{"compound": "Bi₂Ti₂O₅Se₂", "space_group": "I4/mmm", "method": "HSE06 hybrid DFT", "calculated minimum direct band gap [eV]": 2.07, "mass density [g/cm3]": 6.46, "decomposition energy ΔE_d (compound minus competing phases) [meV per atom]": 113}
{"compound": "MgMn₇O₈", "space_group": "P-42m", "method": "r²SCAN+U", "maximum magnetic moment on an individual atom [μB]": 4.03, "J_s [T]": 0.28, "min(E_non-FM) − E_FM [meV per magnetic atom]": -162}
{"compound": "RbScO₂", "space_group": "P6₃/mmc", "method": "HSE06 hybrid DFT", "calculated E_g [eV]": 5.1}
{"compound": "CsZnVF₆", "space_group": "Imma", "method": "r2SCAN meta-GGA", "ΔH_f [eV/atom]": -3.1}
{"compound": "Ca₂CrF₆", "space_group": "Imma", "method": "GGA-PBE", "volume [Å3/atom]": 14}
{"compound": "BaThO3", "space_group": "Imma", "method": "r²SCANh", "calculated minimum direct band gap [eV]": 5.02, "mass density [g/cm3]": 7.59, "decomposition energy ΔE_d (compound minus competing phases) [meV per atom]": 17, "experiment": "BaThO3 (phase not stated): density 7.66 g/cm³ (given as specific gravity)"}
{"compound": "Li2FeCrS4", "space_group": "P2/m", "method": "r2SCAN meta-GGA", "net magnetic moment μ [Bohr magnetons per atom]": 0.0}
{"compound": "CsPd₂P₂", "space_group": "I4/mmm", "method": "r²SCAN+rVV10", "ΔH_f [eV/atom]": -0.5}
{"compound": "NaCuMnTe₂", "space_group": "P3m1", "method": "HSE06 hybrid DFT", "calculated E_g [eV]": 1.9}
{"compound": "Cu3TaSe3S", "space_group": "R3m", "method": "HSE06 hybrid DFT", "calculated E_g [eV]": 2.6}
{"compound": "SrCrTeO₆", "space_group": "P312", "method": "the filling of voids (a learned potential's choice of filling)", "incorporated Li content x (atoms/f.u.)": 1}
{"compound": "Ag₂ZnGaS₄", "space_group": "I-4", "method": "r2SCAN meta-GGA", "calculated E_g [eV]": 0.0}